Calculated properties

According to HISS, a Si dangling bond (backed by three C) with N in place of the Si near the interface of SiO2 on the polar faces of 4H-SiC (model 3) (0.7 Å into the 4H-SiC from interface 1, the Si face, (0001), of 4H-SiC against SiO2) (remark: one site in one model; one charge is only metastable; the defect moves or rebonds away from this site; the same calculation in HSE06 missed its lab check) has a +2/+1 CTL referenced to the 4H-SiC VBM of -0.04 eV.